DFT results

## Au2Ni2AsP [P4mm]
DFT-PBEsol results
DOS within ~0.2 eV of EF: 0.582 states/eV per atom
direction-averaged Drude plasma frequency: 5.485 eV
in-plane Drude plasma frequency: 5.696 eV
Drude plasma frequency for light polarized along c: 5.035 eV
⟨ρλ⟩ (orientational average): 9.435 10⁻¹⁶ Ω m²
basal-plane resistivity scaling figure of merit (ρ0λ): 8.880 10⁻¹⁶ Ω m²

## YZrTe [P4/nmm], on the lattice of ScZrTe
DFT-PBEsol results
c-axis resistivity scaling figure of merit (ρ0λ): 32.31 10⁻¹⁶ Ω m²

## rhombohedral BiAlO3 [R3c]
DFT-r2SCAN results
Hill-averaged shear modulus GH: 77.49 GPa
VRH-averaged elastic modulus E: 196.2 GPa
C11: 318.3 GPa
C12: 115.7 GPa
C13: 41.90 GPa
C33: 247.5 GPa

## Ca2VAsO7 [Cm], -0.5% uniaxial strain along [100]
DFT-r2SCAN results
d_max from V to its first coordination shell: 1.779 angstrom
average Poisson strain: 0.179 %

## MgWO4 [Cmcm]
DFT-r2SCAN results
hole effective mass (harmonic mean over directions): 1.416 m_0
Hill-averaged shear modulus GH: 44.99 GPa
VRH-averaged elastic modulus E: 109.9 GPa
νH: 0.222
aggregate compressional wave velocity VP: 4.693 km/s

## ScYO4 [Cm]
DFT-PBEsol results
remark: doubtful
average electron effective mass: 1.69 m_0

## GeCu2O4 [Fddd], (110) plane strained biaxially by +1%
DFT-r2SCAN results
minimum optical phonon frequency ω_min at the Γ point (imaginary modes negative): 108.5 cm⁻¹

## KGeO6I [P312], +2.4% uniaxial strain along [1-100]
DFT-PBEsol results
remark: without LO-TO splitting
highest phonon wavenumber at q = 0 (without LO–TO splitting): 689 cm⁻¹